Calculated properties

[GGA-PBE] Ge3Zr2HfO9 [P-3m1]: volume per atom = 14.6 Å3/atom